First-principles data

| Formula | System | Method | Remark | ¹⁷⁷Hf isotropic hyperfine parameter a_iso [MHz] | Axial part (A∥ − A_iso)/2 of the ¹⁷⁷Hf hyperfine tensor [MHz] |
|---|---|---|---|---|---|
| monoclinic HfO₂ | calcium–copper complex (Ca_Hf–Cuᵢ), charge 0, spin 1/2, about C1 symmetry, nucleus: Hf with 7 O at 2.00 to 2.27 Å, 3.74 Å from the atom with the most spin | HSE06 | hardly checked against measurements for such a metal; the isotropic part lacks core polarization | 4.19 | 0.77 |